Computed values

r²SCAN+rVV10 run on anatase TiO₂ (101) (bulk I41/amd, free-standing slab, 4 cation layers), at -2% biaxial strain, bare (remark: not checked against measurements) finished: bulk stress σxx at the same strain (x along the 3.70 Å in-plane cell edge, tension positive) = -7.64 GPa, normal stress in the film plane at 90° to the 3.70 Å cell edge for bulk material under identical strain (compression negative) = -4.35 GPa, magnitude of σxy in the identically strained bulk (x along the 3.70 Å cell edge, y in-plane) = 0.01 GPa, surface stress along the 3.70 Å cell edge (tensile positive) = 2.24 N/m, transverse surface stress (90° to the 3.70 Å cell axis, tensile > 0) = -0.86 N/m, magnitude of the surface shear stress along the 3.70 Å cell edge = 0.00 N/m